Calculated properties

Calculations on an In atom (neighbours O at 2.03, 2.10, 2.12 and 2.12 Å; nearest metal Zn at 3.00 Å; 2.5 Å from the defect) at an O vacancy with one H 4.1 Å away (charge 0; as H on metal; the missing O was bonded to 1 In, 1 Ga and 1 Zn; the metals nearest to the vacant site are In at 2.2 Å, Zn at 2.3 Å, In at 2.5 Å, Zn at 2.5 Å and Zn at 3.2 Å) in amorphous InGaZnO4 (cooled at 3 K/ps) with LAK on r2SCAN geometries (remark: a learned potential made the glass; the structure isn't a minimum in HSE06; it may ionize in a larger cell; this form is never the stable one in HSE06) yield a local s spin magnetization inside the PAW sphere of 0.020 electrons, a p component of the local spin magnetization in the PAW sphere of 0.005 electrons and an on-site d spin population (PAW sphere) of 0.002 electrons.